Calculated properties

shorted FeCAP made of (001)-oriented Pca21 Hf0.5Zr0.5O2 and (111)-oriented, nitrogen-terminated TiN electrodes, 8 cation planes thick, ordered alloy, rock-salt TiN strained to fit the film, abrupt single-domain model, polarization counted from cubic fluorite, with 1/2 O added for each outermost cation at its top interface, at the top electrode; PBEsol on r2SCAN+rVV10 geometries (remark: the same calculation in r2SCAN+rVV10 missed its lab check; an electrode reconstructed; includes any change in the interface's bonding); change in electron Schottky barrier height on polarization reversal (P away from minus toward the electrode): 0.44 eV